| formula | space group | functional | calculated bandgap energy [eV] |
|---|---|---|---|
| cubic Lu3Sb5O12 | I-43m | G0W0 with spin-orbit coupling | 4.9 |